Simulation summary

According to r2SCAN on r2SCAN+rVV10 geometries, a C atom (in C4H9O; bonded to 3 H and C; one of 3 alike) of reacted Hf(OtBu)4 (split into C12H27HfO3 (on O) and C4H9O (on Mo)) on Mo(110), with half a layer of O in threefold hollows (2×1) (coverage 0.55 per nm²) (remark: other products may be lower) has a Bader effective charge of carbon in the ground state of -0.03 e, a q_Bader(C) with the core hole (hole charge included) of -1.16 e, a Bader electrons gained by the adsorbate upon core-hole creation (overestimates the charge transfer) of 0.36 and a range of initial-state C 1s core-level shifts among like atoms (max − min) of 0.21 eV.

According to RPBE, interstitial N diffusion along the (011) twin boundary in MnP-type NiSi (remark: not checked against measurements; some host atoms leave their sites in the lowest form) has a ΔE_seg (reference: same defect in bulk NiSi, negative = segregation favored) of -0.42 eV.

According to r2SCAN on HSE06 geometries, the Cr interstitial adjacent to substitutional Zn (Cr(i)–Zn(Si)) in c-elemental silicon (charge +1, spin 3/2, about C3v symmetry, nucleus: Zn with 4 Si at 2.28 to 2.55 Å and 1 Cr at 2.45 Å, part of the defect, 2.45 Å from the atom with the most spin) (remark: may be spin-contaminated; rough, as it's sensitive to the k-mesh; the isotropic part lacks core polarization) has a ⁶⁷Zn Fermi contact parameter a of 2.22 MHz and a ⁶⁷Zn anisotropic hyperfine constant b (A∥ = a + 2b) of 1.74 MHz.

At the HISS level, an O-site vacancy adjacent to substitutional N on the O site (V(O)–N(O)) in monoclinic hafnium(IV) oxide in P21/c, #14 (O sites: CN = 4 to Hf, d_avg = 2.20 Å, and CN = 4 to Hf, d_avg = 2.20 Å, M = 1 μB (q = 0), 0 μB (q = -1), metastable at q = 0) (remark: such values missed their lab check) shows a vertical optical emission energy, conduction band to defect, charge 0 before capture of 0.93 eV and a vertical electron photoionization energy of the defect in charge state -1 of 2.97 eV.

At the r2SCAN level, the antipolar Pbca phase of Hf0.5Zr0.5O2 (film constrained in plane to the (101) net of the polar phase, biaxially strained by +1%, own lowest-energy orientation, alloy modeled by one Hf16Zr16O64 SQS) (remark: not checked against measurements) shows a ΔE relative to the polar Pca2_1 film of -8.3 meV per formula unit.

According to LDA on r2SCAN+rVV10 geometries, a ferroelectric o-phase (Pca21) Hf0.5Zr0.5O2 (001) layer between two grounded O-terminated IrO2 (100) contacts (8 cation planes thick, ordered alloy, rutile IrO2 strained to fit the film, abrupt single-domain model, polarization counted from cubic fluorite, with 1/2 O added and 1/2 H added for each outermost cation at its top interface) (remark: not checked against measurements) has an energy per unit area for upward polarization relative to downward of -0.92 J/m^2.

According to r2SCAN with HSE06 band edges, substitutional Rh on the Mg site (Rh(Mg)) in ordered Mg0.125Zn0.875Se in F-43m, #216 (ordered phase of the alloy) (remark: a charge may not be stable) has a highest stable defect charge state of 2 e.

According to LAK on r2SCAN geometries, an In atom (bonded to 5 O; 3.53 Å from the defect) at an O vacancy with one H 3.7 Å away (charge -1; as H on metal; the missing O was bonded to 2 In and 2 Zn; the metals nearest to the vacant site are Zn at 1.8 Å, In at 2.0 Å, Zn at 2.3 Å, In at 2.7 Å and In at 3.4 Å) in amorphous indium gallium zinc oxide with an atomic ratio of In:Ga:Zn = 5:1:6 (remark: such values missed their lab check, which had only other elements; a learned potential made the glass; it may ionize in a larger cell; metals trap two of the electrons, and in HSE06 such forms are almost never as stable as charge +1) has a C_Q(¹¹⁵In) of 217 MHz.

At the r2SCAN level, the 11 O atoms (those within 4 Å of the defect) at an O vacancy (charge +2; the missing O was bonded to 2 Ga and 1 Zn; nearest metals Ga at 1.4 Å, Zn at 2.2 Å, Ga at 2.5 Å, Zn at 2.7 Å and Zn at 2.8 Å) in amorphous indium gallium zinc oxide with an atomic ratio of In:Ga:Zn = 2:1:3 (remark: not checked against measurements; a learned potential made the glass; includes a lasting rearrangement of the glass; without the cell's charged background, about 0.2 eV higher per unit of positive charge) shows an average O 1s XPS binding-energy shift (initial-state approximation, referenced to the same atoms without the defect) of 0.31 eV.

At the r2SCAN on r2SCAN+rVV10 geometries level, a free-standing ZrO2 slab (parent phase: tetragonal P42/nmc, orientation: (110), cation layers: 6) (indexing cell 3.6 Å × 3.6 Å × 5.2 Å, HF uptake of 1 per 26 Å² per side) (remark: not checked against measurements; the bare film is only metastable; it may have no barrier to the lower form; only metastable) shows an adsorption energy per HF relative to the bare film (negative if favorable) of -2.296 eV.

At the PBEsol level, the band of the bend of CH bonded to two C and Hf (the 4th highest in wavenumber of 5 such; 2 modes per cell) at the reacting site after the step N-H* + HfCp(NMe2)3 → N-Hf(C5H5)(NMe2)2* + HNMe2 on (0001)-oriented β-Si3N4 with 6.0 NH2 and 6.0 NH surface species per nm² (slab model with a cell area of 1.5 nm²) (remark: not checked against measurements; the product may have lower forms) shows an out-of-plane IR intensity per cell of 7.3 km/mol.

At the LAK on r2SCAN geometries level, an O atom (bonded to 2 In and 1 Ga; to 1 In, 2 Ga and 1 Zn without the defect; 1.82 Å from the defect) at an O vacancy holding one H (charge -1; as H on metal; the missing O was bonded to 1 In, 2 Ga and 1 Zn; nearest metals Ga at 1.7 Å, Zn at 2.1 Å, In at 2.3 Å, Ga at 2.6 Å and Ga at 3.4 Å) in amorphous In-Ga-Zn oxide (In:Ga:Zn = 1:4:1) (remark: such values missed their lab check; a learned potential made the glass; metals trap two of the electrons, and in HSE06 such forms are almost never as stable as charge +1; includes a lasting rearrangement of the glass) shows a ¹⁷O quadrupole coupling C_Q (eQV_zz/h) of 3.50 MHz.

According to LDA, barium and tungsten co-doped Hf0.5Zr0.5O2, antipolar orthorhombic phase (Pbca), at 6.25% and 6.25% of cation sites, respectively (relaxed lattice parameters and positions (zero stress), one Hf14Zr14Ba2W2O64 SQS, no configurational averaging) (remark: not checked against measurements) has an E − E_Pca2_1 of -12.4 meV per formula unit.

According to HSE06, an O vacancy with added F near the interface of amorphous ZrO2 on amorphous Al2O3 (1.9 Å into the amorphous Al2O3 from interface 1) (remark: one site in one model; includes a wider rearrangement of the stack; not checked against measurements) has an energy released on binding a free F atom, with the defect in charge state +1 both before and after of 7.39 eV and a binding energy of F relative to a free F atom (positive if bound), Fermi level at the CBM of amorphous ZrO2 of 5.30 eV.

According to r2SCAN, Ga diffusion via vacancies in rhodium aluminide in Pm-3m, #221 (substitutional on the Al site, paired with V_Al) (remark: not checked against measurements; activation energies built on it missed their lab check) has a migration barrier in all three dimensions of 2.22 eV and a maximum saddle-point energy of the dopant-moving jumps, with the lowest dopant–vacancy pair as zero of 1.81 eV.

According to HSE06-D3(BJ)//r2SCAN+rVV10, the etch step (*O)2SiF2 + HF(g) → (*O)SiF3 + *OH (HF breaking the Si-O back bond; once the site has reacted with 1 HF) on hydroxylated α-quartz SiO2(10-10) with 7.6 vicinal silanols nm⁻² (lateral cell size: 1.31 nm²) has a calculated E_gap (thin slab, incl. surface states, before reaction) of 7.31 eV, an energy of the highest occupied state of the initial slab, referenced to vacuum of -9.23 eV, a vacuum-referenced lowest unoccupied eigenvalue of the slab prior to the step of -1.92 eV, a calculated thin-slab energy gap at the reaction saddle point, taking surface states into account of 7.14 eV and a calculated E_g of the thin slab with adsorbed products, surface states included of 7.15 eV.

At the HSE06 on r2SCAN geometries level, GaP (F-43m) with Si on 3.12% of the P sites (7.7×10²⁰ cm⁻³) (periodic array of neutral dopants, at the undoped r2SCAN lattice, no spin-orbit coupling) (remark: this method missed its lab check) shows an optical effective mass of the undoped host at the same hole concentration in the rigid-band approximation of 0.451 m_0 and a ħω_p (unscreened, undoped host in the RBA, equal hole density) of 1.54 eV.

At the r2SCAN level, the H interstitial adjacent to a B-site vacancy (H(i)–V(B)) in c-boron nitride (charge -2, C3v symmetry, local vibrational mode: the only one, mainly a stretch of N-H) shows a kinetic energy distribution (KED) fraction for the H atom in the defect of 0.93, a modal KE fraction (N neighbour, 1.05 Å from defect H) of 0.07 and a vibration angle of the defect's H atom from a ⟨111⟩ direction of 0 deg.

At the r2SCAN+rVV10 level, the reaction NH2N(CH3)2(g) → NH2* + N(CH3)2* (dissociative adsorption; NH2 goes to the In atom and N(CH3)2 to the N atom) at two bonded surface atoms (bare In and bare N) on clean InN(10-10) (1.61 nm² cell) (remark: a carrier lies partly on the slab's underside) shows a transition-state Bader charge of the reacting In atom of 1.54 e.

According to TASK on r2SCAN geometries, wurtzite CdSe (P6₃mc) in which Al replaces 6.25% of the Cd atoms, a dopant density of 1.1×10²¹ cm⁻³ (without spin-orbit coupling, r2SCAN+rVV10 cell size and shape kept as before doping, periodically spaced neutral dopants) (remark: the same calculation in HSE06 missed its lab check) has an electron optical effective mass of 0.474 m_0 and an unscreened plasma frequency of 1.79 eV.

At the HSEsol level, substitutional Mg on the Ga site adjacent to substitutional Cl on the O site (Mg(Ga)–Cl(O)) in monoclinic gallium sesquioxide (minimum-energy configuration at every charge state) (remark: the supercell may bias an open shell's anisotropy; not checked against measurements) shows a ∂E^f/∂ε_biax, (001) plane, tensile ε > 0, q = +1, E_F = VBM of -159 meV/% and a strain derivative of the defect formation energy under uniaxial tension along [100], charge state +1, Fermi level at the VBM of -25 meV/%.

According to RPBE//rev-vdW-DF2, the reaction Ir(cod)(Cp)* → Ir(cyclo[CCHCHCHCH])(cod)* + H* on Ir(211) precovered with 7.7 NH per nm² (1.82 nm² cell, cod: 1,5-cyclooctadiene) (remark: the clean surface was searched harder than the layer; the clean surface's value is doubtful; it binds differently on the clean surface; the top lies below the separated reactants or products) has an E_TS(covered) − E_TS(clean), both relative to the gas phase of 1.72 eV.

According to HISS, substitutional Zn on the Y site (Zn(Y)) in cubic yttrium sesquioxide in Ia-3, #206 (Y site type: 6 × O at mean 2.28 Å, spin polarization 1 μB at q = 0 and 0 μB at q = -1) (remark: the same atoms are lower as another defect; such values missed their lab check) has a vertical optical emission energy, conduction band to defect, charge 0 before capture of 3.39 eV and a vertical electron photoionization energy of the defect in charge state -1 of 6.05 eV.

At the r2SCAN+rVV10 level, zinc blende GaN with Mg on 16.7% of the cation sites and Sn on 16.7% of the cation sites (stress-free, one quasi-random Ga32Mg8Sn8N48 cell) shows an average Bader charge of Ga of 1.64 e, an average Bader charge of Sn of 1.99 e, an average Bader charge of Mg of 1.69 e and an average Bader charge of N of -1.71 e.

At the PBEsol level, beryllium telluride in F-43m, #216 ([100] tensile deformation with full transverse and shear relaxation) (remark: not checked against measurements; in r2SCAN an instability sets in before the peak) shows an engineering tensile strain at peak stress of 45 %.

According to r2SCAN molecular dynamics, the recoil ejection of Mo from the surface of bare β-Mo2N(001) (single trajectory, Mo bonded to 2 N atoms of the slab and 0.43 Å lower than the highest atom, given 7.835 eV of kinetic energy along the outward normal, 1.44 nm² supercell, T = 0 K) has a potential energy gained by the system at time 162.01 fs of 6.70 eV and a potential energy gained by the system at time 206.92 fs of 6.92 eV.

At the PBEsol on r2SCAN geometries level, substitutional Os on the Si site (Os(Si)) in dipalladium silicide in P-62m, #189 (most favorable crystallographically distinct site, rich conditions limited only by the pure elements or spontaneous vacancies, no other intermetallics or compounds included) (remark: not checked against measurements) shows a heat of solution of bulk osmium at the Pd-rich limit of 2.47 eV and a heat of solution of bulk osmium at the Si-rich limit of 4.77 eV.

At the RPBE on r2SCAN+rVV10 geometries level, Cs adatom on a free-standing 1T-HfS2 monolayer with a nearest-neighbour S divacancy across the layer, one vacancy in the top and one in the bottom face (remark: the same calculation in r2SCAN+rVV10 missed its lab check) shows an adsorption energy at the most stable site, relative to the isolated atom (positive = bound) of 2.28 eV, a saddle-point energy for passing through, measured from the free-atom limit of 1.67 eV, an energy at the most stable site relative to an adatom on the pristine sheet of 0.19 eV and an energy change from an adatom on the pristine sheet to the transition state for crossing the sheet of 4.14 eV.

According to rev-vdW-DF2, SiH3CH3 adsorbed on Co/Si-terminated CoSi(100) precovered with 1.9 (EtCp) per nm² (1.56 nm² cell) (remark: it may split as it lands) has a d_min(Si–Co), adsorbate Si to surface Co of 2.30 angstrom, a shortest Si(adsorbate)–Si(surface) bond length of 2.74 angstrom, a d_min(H–Co), adsorbate H to surface Co of 1.50 angstrom, a d(C–H) in the adsorbate of 1.10 angstrom, a d(C–Si) in the adsorbate of 1.89 angstrom and a maximum Si-H bond length within the adsorbate of 1.84 angstrom.

According to rev-vdW-DF2, an ordered monolayer of the phosphonic acid C6H6F9O3P (R-PO(OH)2 → RPO3H* + ½ H2, R = 1H,1H,2H,2H-perfluorohexyl) on pristine (111) facet of Pt (remark: this kind of calculation missed its lab check) has a grafting density giving the lowest per-molecule energy (of 2.5, 3 and 3.75) of 3.00 molecules/nm².

At the PBEsol level, the B adatom on the (0001) surface of elemental ruthenium in P63/mmc, #194 (unreconstructed, with the B step (close-packed, with a triangular microfacet), on the vicinal (01-19) surface with terraces 10.5 Å wide on average, between A and B steps in turn, one B per 8.1 Å of step, with B at the step, in an hcp hollow, bonded to 1 Ru of the step's edge and 2 Ru of the terrace) shows a vertical distance above the unrelaxed step edge of 1.14 angstrom, a signed horizontal distance from the ideal, unrelaxed step edge (downhill positive) of -1.55 angstrom and a nearest B–Ru separation of 2.00 angstrom.

At the HSE06 level, the O interstitial at SiO2/4H-SiC interfaces on the two polar faces (2.2 Å into the 4H-SiC from interface 2, the C face, (000-1), of 4H-SiC against SiO2, bonded to 3 Si at charge +2, bonded to 1 C + 2 Si at charge -2) (remark: one site in one model) shows a net spin polarization N↑ − N↓ in charge state 0 of 0.00 Bohr magnetons, a minimum bond length at the O atom (O–C bond), charge state 0 of 1.395 angstrom and a partial charge of the oxygen atom from intrinsic atomic orbitals, charge state 0 of -0.68 e.